First-principles data

c-In2O3, Ir incorporated on the In sublattice, on the In site with 6 O neighbours at a mean 2.18 Å, net spin 3 μB at charge +3 and 2 μB at charge +2; HSE06 hybrid DFT (remark: such values missed their lab check); 0 K emission peak width (FWHM) for capture of a CBM electron by the +3 charge state 0.40 eV
zinc-blende AlAs (F-43m), vacancy of Al, net spin 2 μB at charge +1 and 3 μB at charge 0, in a metastable form at charge +1; DD-r²SCAN (remark: the same atoms are lower as another defect; may be a broken-symmetry spin state; the spin is unsure; such values missed their lab check); 0 K emission peak width (FWHM) for capture of a CBM electron by the +1 charge state 0.14 eV